Q: What does r2SCAN meta-GGA give for gadolinium tin hydride (Gd2SnH2) (I4/mmm)?
A: The (ρλ)_max (worst transport axis) is 135 ×10⁻¹⁶ Ω m².

Q: What does r2SCAN meta-GGA give for Mn2Pd8Zn intermetallic (C2/m)?
A: The (ρλ)_max (worst transport axis) is 23.6 ×10⁻¹⁶ Ω m².

Q: What does r²SCAN+rVV10 give for Ba2Ga2As2P (C2/m)?
A: The (ρλ)_max (worst transport axis) is 363 ×10⁻¹⁶ Ω m².

Q: What does r²SCAN+rVV10 give for calcium lanthanum nitride (Ca2LaN) (P4/nmm)?
A: The (ρλ)_max (worst transport axis) is 93.4 ×10⁻¹⁶ Ω m² and the current spin polarization is -4 %.

Q: What does r2SCAN meta-GGA give for LaIr2Ga2 (P4/nmm)?
A: The (ρλ)_max (worst transport axis) is 29.3 ×10⁻¹⁶ Ω m².

Q: What does r2SCAN meta-GGA give for SrAg2Zn intermetallic (Cmcm)?
A: The (ρλ)_max (worst transport axis) is 21.5 ×10⁻¹⁶ Ω m².

Task: estimate the r²SCAN+rVV10 result for CaLaRh (R-3m).
Answer: (ρλ)_max (worst transport axis) 68.3 ×10⁻¹⁶ Ω m²

Q: What does r2SCAN meta-GGA give for lanthanum rhodium phosphide (La7Rh17P12) (C2/m)?
A: The (ρλ)_max (worst transport axis) is 96.9 ×10⁻¹⁶ Ω m².

Q: What does r2SCAN meta-GGA give for magnesium palladium phosphide (Mg2Pd3P2) (C2/m)?
A: The (ρλ)_max (worst transport axis) is 26.8 ×10⁻¹⁶ Ω m².

Task: estimate the r2SCAN meta-GGA result for VCu2Au3 intermetallic (P4/mmm).
Answer: (ρλ)_max (worst transport axis) 22.3 ×10⁻¹⁶ Ω m²

Task: estimate the r2SCAN meta-GGA result for ScVSi (P4/nmm).
Answer: (ρλ)_max (worst transport axis) 27.5 ×10⁻¹⁶ Ω m² and current spin polarization 30 %

Task: estimate the r2SCAN meta-GGA result for Sc6MgZr (P4/mmm).
Answer: (ρλ)_max (worst transport axis) 54.3 ×10⁻¹⁶ Ω m²